With r2SCAN+U and HSE06, we obtain for NaFePO4 (Pnma) a high-frequency dielectric constant ε_∞ of 2.86, an ε_ionic of 7.60, a refractive index of 1.69, a birefringence of 0.023, a normal-incidence reflectance below the band gap of 0.066 and an electronic polarizability of 7.10 Å³ per formula unit. When it is measured, the refractive index is 1.695 (maricite, at 589 nm).
Calculations on BaYAgS3 (Cmcm, no. 63) with HSE yield a high-frequency dielectric constant ε_∞ of 5.56, a refractive index of 2.36, a birefringence of 0.123, a normal-incidence reflectance below the band gap of 0.163 and an electronic polarizability of 21.1 Å³ per formula unit.
With HSE, we obtain for Na2Mg(SO3)2·2H2O (P-1, no. 2) a high-frequency dielectric constant ε_∞ of 2.35, a refractive index of 1.53, a birefringence of 0.101, a normal-incidence reflectance below the band gap of 0.044 and an electronic polarizability of 14.0 Å³ per formula unit.
Calculations on KCuF3 (P4/mbm) with r2SCAN and HSE06 yield a high-frequency dielectric constant ε_∞ of 2.34, an ε_ionic of 4.32, a refractive index of 1.53, a birefringence of 0.023, a normal-incidence reflectance below the band gap of 0.044 and an electronic polarizability of 4.89 Å³ per formula unit.
With r2SCAN+U and HSE06, we obtain for MgNiGa4O8 (R3m) a high-frequency dielectric constant ε_∞ of 3.62, an ε_ionic of 6.37, a refractive index of 1.90, a birefringence of 0.001, a normal-incidence reflectance below the band gap of 0.097 and an electronic polarizability of 16.0 Å³ per formula unit.
Calculations on BaIn2Te2Se2 (Cccm, no. 66) with r2SCAN and r2SCAN+rVV10 yield a high-frequency dielectric constant ε_∞ of 6.57, an ε_ionic of 4.05, a refractive index of 2.56, a birefringence of 0.493, a normal-incidence reflectance below the band gap of 0.192 and an electronic polarizability of 37.7 Å³ per formula unit.
Calculations on RbCrV2O7 (P2/c, no. 13) with r2SCAN+U and HSE06 yield a high-frequency dielectric constant ε_∞ of 4.11, an ε_ionic of 8.56, a refractive index of 2.03, a birefringence of 0.273, a normal-incidence reflectance below the band gap of 0.115 and an electronic polarizability of 16.8 Å³ per formula unit.
Calculations on K2Co(SeO4)2·2H2O (P-1, no. 2) with r2SCAN+U and HSE06 yield a high-frequency dielectric constant ε_∞ of 2.52, an ε_ionic of 3.42, a refractive index of 1.59, a birefringence of 0.095, a normal-incidence reflectance below the band gap of 0.051 and an electronic polarizability of 19.1 Å³ per formula unit.
Calculations on Cu2MgSiSe4 (I-42m, no. 121) with HSE yield a high-frequency dielectric constant ε_∞ of 6.43, a refractive index of 2.54, a birefringence of 0.098, a normal-incidence reflectance below the band gap of 0.189 and an electronic polarizability of 27.0 Å³ per formula unit.
Calculations on O1-nickel dioxide (P-3m1, no. 164) with HSE yield a high-frequency dielectric constant ε_∞ of 8.97, a refractive index of 3.00, a birefringence of 1.568, a normal-incidence reflectance below the band gap of 0.249 and an electronic polarizability of 5.01 Å³ per formula unit.
Calculations on In3AsSe3 (Cm) with r2SCAN and r2SCAN+rVV10 yield a high-frequency dielectric constant ε_∞ of 7.97, an ε_ionic of 5.29, a refractive index of 2.82, a birefringence of 0.124, a normal-incidence reflectance below the band gap of 0.227 and an electronic polarizability of 34.1 Å³ per formula unit.
With r²SCAN, we obtain for K4PbF6 (R-3c, no. 167) (remark: has imaginary modes) a high-frequency dielectric constant ε_∞ of 2.20, a refractive index of 1.48, a birefringence of 0.022, a normal-incidence reflectance below the band gap of 0.038, an electronic polarizability of 14.4 Å³ per formula unit and a highest longitudinal-optic (LO) polar mode frequency of 348 cm^-1.
With r²SCAN, we obtain for La2ReO5 (I4/m, no. 87) a high-frequency dielectric constant ε_∞ of 4.94, an ε_ionic of 15.2, a refractive index of 2.22, a birefringence of 0.027, a normal-incidence reflectance below the band gap of 0.144 and an electronic polarizability of 16.3 Å³ per formula unit.
With r2SCAN and HSE06, we obtain for GdZnAsO (P4/nmm) a high-frequency dielectric constant ε_∞ of 8.59, an ε_ionic of 16.0, a refractive index of 2.93, a birefringence of 0.412, a normal-incidence reflectance below the band gap of 0.241 and an electronic polarizability of 12.0 Å³ per formula unit.
With HSE, we obtain for YBiCr2O8 (F222, no. 22) a high-frequency dielectric constant ε_∞ of 4.95, a refractive index of 2.23, a birefringence of 0.396, a normal-incidence reflectance below the band gap of 0.144 and an electronic polarizability of 22.2 Å³ per formula unit.
With HSE, we obtain for Ba3TeS2 (P-3m1, no. 164) a high-frequency dielectric constant ε_∞ of 4.70, a refractive index of 2.17, a birefringence of 0.017, a normal-incidence reflectance below the band gap of 0.136 and an electronic polarizability of 28.4 Å³ per formula unit.
With r2SCAN and r2SCAN+rVV10, we obtain for Cs2Hg3Se4 (Ibam, no. 72) a high-frequency dielectric constant ε_∞ of 5.64, an ε_ionic of 16.4, a refractive index of 2.38, a birefringence of 0.252, a normal-incidence reflectance below the band gap of 0.166 and an electronic polarizability of 41.9 Å³ per formula unit.
With HSE, we obtain for triclinic NaTiSi2O6 a high-frequency dielectric constant ε_∞ of 2.99, a refractive index of 1.73, a birefringence of 0.034, a normal-incidence reflectance below the band gap of 0.071 and an electronic polarizability of 10.5 Å³ per formula unit.
With HSE, we obtain for lithium monophosphide (P21/c, no. 14) a high-frequency dielectric constant ε_∞ of 8.72, a refractive index of 2.95, a birefringence of 0.260, a normal-incidence reflectance below the band gap of 0.244 and an electronic polarizability of 5.38 Å³ per formula unit.
Calculations on FeMoF5 (C2/c, no. 15) with r2SCAN+U and HSE06 (remark: has imaginary modes) yield a high-frequency dielectric constant ε_∞ of 2.45, a refractive index of 1.57, a birefringence of 0.028, a normal-incidence reflectance below the band gap of 0.049, an electronic polarizability of 7.87 Å³ per formula unit and a highest longitudinal-optic (LO) polar mode frequency of 675 cm^-1.
Calculations on TiSnO4 (I41md) with HSE yield a high-frequency dielectric constant ε_∞ of 4.88, a refractive index of 2.21, a birefringence of 0.145, a normal-incidence reflectance below the band gap of 0.142 and an electronic polarizability of 9.10 Å³ per formula unit.
With HSE, we obtain for V3Mo(PO4)6 (P1, no. 1) a high-frequency dielectric constant ε_∞ of 4.96, a refractive index of 2.23, a birefringence of 0.138, a normal-incidence reflectance below the band gap of 0.144 and an electronic polarizability of 59.4 Å³ per formula unit.
With r2SCAN and r2SCAN+rVV10, we obtain for zinc fluoroborate (C2/c, no. 15) a high-frequency dielectric constant ε_∞ of 1.91, an ε_ionic of 1.91, a refractive index of 1.38, a birefringence of 0.044, a normal-incidence reflectance below the band gap of 0.026 and an electronic polarizability of 6.95 Å³ per formula unit.
Calculations on BiAsTeSe2 (R3m, no. 160) with r2SCAN and r2SCAN+rVV10 yield a high-frequency dielectric constant ε_∞ of 23.3, an ε_ionic of 94.8, a refractive index of 4.83, a birefringence of 1.225, a normal-incidence reflectance below the band gap of 0.431 and an electronic polarizability of 29.2 Å³ per formula unit.
Calculations on β-gallium(III) nitride with r²SCAN yield a high-frequency dielectric constant ε_∞ of 5.50, an ε_ionic of 4.44, a refractive index of 2.35, a birefringence of 0.000, a normal-incidence reflectance below the band gap of 0.162 and an electronic polarizability of 3.26 Å³ per formula unit. Experimentally, GaN (F-43m) has an electronic permittivity of 5.35 (zinc blende, single crystal, 300 K) and a refractive index of 2.312 (cubic, extrapolated to infinite wavelength).
Calculations on SrLaAgSe2S (Cmcm, no. 63) with r2SCAN and r2SCAN+rVV10 yield a high-frequency dielectric constant ε_∞ of 6.36, an ε_ionic of 8.74, a refractive index of 2.52, a birefringence of 0.110, a normal-incidence reflectance below the band gap of 0.187 and an electronic polarizability of 23.9 Å³ per formula unit.
With r2SCAN and r2SCAN+rVV10, we obtain for Y2CBr2 (R-3m, no. 166) a high-frequency dielectric constant ε_∞ of 6.72, an ε_ionic of 17.8, a refractive index of 2.59, a birefringence of 0.671, a normal-incidence reflectance below the band gap of 0.197 and an electronic polarizability of 18.5 Å³ per formula unit.
With HSE, we obtain for KCr3S5 (C2/m, no. 12) a high-frequency dielectric constant ε_∞ of 7.24, a refractive index of 2.69, a birefringence of 0.387, a normal-incidence reflectance below the band gap of 0.210 and an electronic polarizability of 27.8 Å³ per formula unit.
With HSE, we obtain for MnPS3 (C2/m) a high-frequency dielectric constant ε_∞ of 5.45, a refractive index of 2.33, a birefringence of 0.452, a normal-incidence reflectance below the band gap of 0.160 and an electronic polarizability of 14.6 Å³ per formula unit.
Calculations on Ca2MgFe(CO3)4 (P-1, no. 2) with HSE yield a high-frequency dielectric constant ε_∞ of 2.71, a refractive index of 1.65, a birefringence of 0.184, a normal-incidence reflectance below the band gap of 0.060 and an electronic polarizability of 18.8 Å³ per formula unit.
Calculations on LiMgAsO4 (Pnma, no. 62) with r²SCAN yield a high-frequency dielectric constant ε_∞ of 2.86, an ε_ionic of 4.88, a refractive index of 1.69, a birefringence of 0.046, a normal-incidence reflectance below the band gap of 0.066 and an electronic polarizability of 6.88 Å³ per formula unit.
With r²SCAN, we obtain for GaAsO3 (Cm, no. 8) a high-frequency dielectric constant ε_∞ of 3.83, an ε_ionic of 5.31, a refractive index of 1.96, a birefringence of 0.059, a normal-incidence reflectance below the band gap of 0.105 and an electronic polarizability of 7.23 Å³ per formula unit.